Cu₄Hf₃SiGe (P6̄, hexagonal) by PET-MAD-S 1.6 (machine-learned potential) → atomic volume 15.1 Å^3/atom
intermetallic V₂W (Fd3̄m, cubic), neutral missing vanadium atom (Va_V), 24-atom cell by DFT (PBEsol) → density of states within about 0.4 eV of the Fermi energy 0.852 states/eV per atom
intermetallic Hf₄Ru₃Ir (I4/mmm, tetragonal), (100)-oriented surface, 11.4 Å film by HSE06 hybrid DFT → computed VBM–CBM gap 0.00 eV
IrCoCu2Al6 (P3m1), neutral Co-on-Al antisite (next to 6 Al, 3 Co and 3 Cu), 40-atom cell by DFT (PBEsol) (remark: doubtful) → net spin magnetization integrated over the cell 2.526 μB
intermetallic MnCu₃Al₄ (P4/mmm, tetragonal) by HISS → magnetic moment per atom 0.39 Bohr magnetons per atom
Sc5HfN4, (100) film, about 13 Å thick (on the ordered crystal's own axes), with Al for the outermost Sc by DFT-LDA → E_vac − EF 3.75 eV
CsScHgF6 (P312), neutral O interstitial, 27-atom cell by evGW@r²SCAN → computed largest energy gap near the Fermi level 7.413 eV, computed energy separation between the highest filled and lowest empty states 7.413 eV
Cd5S3Te2 (R3m), (11-20) surface, 4.3 Å film by HSE06 hybrid DFT → VBM depth below vacuum 6.22 eV
LiYS2 (I41/amd), neutral Y vacancy, 32-atom cell by HISS → computed largest energy gap near the Fermi level 2.036 eV, computed energy separation between the highest filled and lowest empty states 0.000 eV, highest spin moment of any atom 0.682 μB
AuLaOS (Cmme, orthorhombic), substitutional N on the O site (N_O), 1 in 8 by optPBE-vdW → computed largest energy gap near the Fermi level 1.187 eV, computed energy separation between the highest filled and lowest empty states 0.000 eV
ordered Ga₀.₈Al₀.₂As₀.₂Sb₀.₈ (Cm, monoclinic) by DFT (PBEsol) → atomic volume 27.6 Å^3/atom
anticotunnite Li₂O, (010)-oriented surface, 4.6 Å film by HSE12s → VBM depth below vacuum 4.86 eV